Task: estimate the DFT (PBE) result for B1 ScSb (remark: without LO-TO splitting).
Answer: ω_max(Γ) 207 cm^-1

Q: What does DFT (PBEsol) give for ordered Sc₀.₅Ga₀.₅N (#156) (remark: without LO-TO splitting)?
A: The ω_max(Γ) is 618 cm^-1.

Task: estimate the PET-OMat-S (machine-learned potential) result for Ti2HfC2N (I4mm) (remark: without LO-TO splitting).
Answer: ω_max(Γ) 674 cm^-1

Q: What does DFT (PBEsol) give for YGa₂ (#191) (remark: without LO-TO splitting)?
A: The ω_max(Γ) is 275 cm^-1.